At the PET-OMAD-S (machine-learned potential) level, GeAs2S2Te2 (Imm2) shows a volume of 23.9 Å³/atom.

According to DFT-r2SCAN, SrYLuF8 (C2/m) has a volume of 12.9 Å³/atom.

At the LDA+U level, MgVF6 (Fm-3m) shows a density of states within about 0.2 eV of the Fermi level of 0.857 states/eV per atom, a spin polarisation near the Fermi level of 100 % and a largest spin moment on one atom of 1.079 μB.

According to DFT-PBEsol, TiNb2TaSi4 (Pmm2) has a theoretical band gap of 0.00 eV.

At the rev-vdW-DF2 level, ordered In0.25Ga0.75P (P3m1) (-1% biaxial strain in the (10-10) plane) shows an electron effective mass of 0.16 m_e.

At the optPBE-vdW level, HfV8Mo2W (P3m1) (at 10 GPa) shows a density of states within about 0.4 eV of the Fermi level of 0.799 states/eV per atom.

According to DFT-PBEsol, ordered Ga0.5Al0.5N (Cm) (-0.8% biaxial strain in the (001) plane) has an electron effective mass of 0.25 m_e.

At the DFT-r2SCAN level, Ba3SnO5 (P-43m) shows a volume of 20.6 Å³/atom.